Simulation summary

tetragonal Pb2CdSnTe4 [P4mm], -2.4% (110) biaxial strain, out-of-plane dimension fixed / optPBE-vdW / DOS within ~0.2 eV of EF 0.114 states/eV per atom / strain-induced change in total energy 14.52 meV atom⁻¹ / mean in-plane stress (negative in compression) -3.016 GPa
tetragonal Al4NPAs2 [P-42m] / DFT (PBEsol) / DOS within ~0.2 eV of EF 0.037 states/eV per atom / polycrystalline shear modulus in the Voigt-Reuss-Hill approximation 49.23 GPa / Young's modulus (Voigt–Reuss–Hill average) 125.9 GPa / C11 140.4 GPa / C12 71.59 GPa / C13 72.09 GPa
rhombohedral PdSnS2 [R-3m], at the lattice parameters of PdSnSe2 / DFT (r2SCAN) / DOS within ~0.2 eV of EF 0.734 states/eV per atom / avg. Fermi velocity vF 5.117 10⁵ m/s / directionally averaged bare plasma frequency 5.273 eV / unscreened plasma energy in the basal plane 5.251 eV / ωp ∥ c 5.315 eV / ρ0λ averaged over transport directions 10.09 10⁻¹⁶ Ω m²
Cu2Ga3 [P-3m1], +0.75% uniaxial strain along [0001] / MGGAC / DOS within ~0.2 eV of EF 0.347 states/eV per atom
Mg2YSi2 [I4/mmm] / hybrid DFT (HSE06) / DOS within ~0.2 eV of EF 0.334 states/eV per atom
hexagonal ZrAuAl [P63mc], at the lattice parameters of ZrAuGa / hybrid DFT (HSE06) / DOS within ~0.2 eV of EF 0.205 states/eV per atom
B20 PdAl / rSCAN (remark: doubtful) / DOS within ~0.2 eV of EF 0.237 states/eV per atom
orthorhombic Y2CuAgSn [Amm2], pressurized to 6 GPa / WC / DOS within ~0.2 eV of EF 0.702 states/eV per atom
cubic IrRu [Pm-3m] / DFT-LDA / DOS within ~0.2 eV of EF 2.214 states/eV per atom / avg. Fermi velocity vF 2.886 10⁵ m/s / DOS spin polarization near EF 1.15 % / largest on-site spin moment 0.068 μB
Al3N2As [I-4m2] / DFT (PBEsol) / DOS within ~0.2 eV of EF 0.103 states/eV per atom
cubic ZrNbV4 [F-43m] / OFR2 / DOS within ~0.2 eV of EF 1.816 states/eV per atom
HfNb3C2N2 [Pmmm] / hybrid DFT (HSE06) / DOS within ~0.2 eV of EF 0.327 states/eV per atom
Zr3HfCN3 [Amm2] / r²SCAN+SOC / DOS within ~0.2 eV of EF 0.268 states/eV per atom
hexagonal TiSe2 (titanium(IV) selenide) [P63mc], +0.8% (0001) biaxial strain / DFT (r2SCAN) / DOS within ~0.2 eV of EF 0.254 states/eV per atom
Zr3RuPd2Al3 [P-62m] / DFT (r2SCAN) / DOS within ~0.2 eV of EF 0.674 states/eV per atom
rhombohedral MgSc2C [R-3m] / vdW-DF3-opt1 / DOS within ~0.2 eV of EF 0.787 states/eV per atom / avg. Fermi velocity vF 2.555 10⁵ m/s
monoclinic ordered Mo0.25W0.75 [P2/m] / DFT (PBEsol) / DOS within ~0.2 eV of EF 0.490 states/eV per atom / avg. Fermi velocity vF 7.416 10⁵ m/s / directionally averaged bare plasma frequency 7.847 eV / ρ0λ averaged over transport directions 7.464 10⁻¹⁶ Ω m²
Hf2ZrGa3 [Cmmm], +1.5% biaxial strain in the (001) plane / r²SCAN+SOC / DOS within ~0.2 eV of EF 0.626 states/eV per atom / strain-induced change in total energy 4.642 meV atom⁻¹ / mean in-plane stress (negative in compression) 2.641 GPa
orthorhombic TiMoRu2 [Cmcm] / r²SCAN+SOC / DOS within ~0.2 eV of EF 0.836 states/eV per atom
tetragonal Ru2GaP [P4/mmm] / SCAN / DOS within ~0.2 eV of EF 0.181 states/eV per atom / avg. Fermi velocity vF 8.491 10⁵ m/s
tetragonal LaTi2Si4 [I4/mmm] / DFT (r2SCAN) / DOS within ~0.2 eV of EF 0.407 states/eV per atom
tetragonal SrRhGeSi2 [I4mm] / HSEsol / DOS within ~0.2 eV of EF 0.296 states/eV per atom
tetragonal SrMgGa3 [I-4m2], at the lattice parameters of SrMgAl3 / revTPSS / DOS within ~0.2 eV of EF 0.276 states/eV per atom
orthorhombic ordered BaSn0.5Ge0.5 [Amm2], +2.25% (001) biaxial strain, out-of-plane dimension fixed / hybrid DFT (HSE06) / DOS within ~0.2 eV of EF 0.244 states/eV per atom / avg. Fermi velocity vF 3.438 10⁵ m/s / strain-induced change in total energy 8.082 meV atom⁻¹ / mean in-plane stress (negative in compression) 1.529 GPa